r²SCAN+rVV10 predicts that the reaction O-H* + O-SiH2Cl* → (O)2SiH2* + HCl (later ligand exchange; following O-H* + SiH2Cl2 → O-SiH2Cl* + HCl; the grafted Si is bonded to one O of the surface) on hydroxylated α-Al2O3(0001), with 15.3 bridging OH per nm² (1.37 nm² cell) (remark: this method missed its lab check on barriers) has a barrier height of 0.52 eV, an E_a,rev (from an intermediate) of 0.18 eV and an energetic span of the reaction path, desorption included (largest rise from any state to a later one) of 0.82 eV.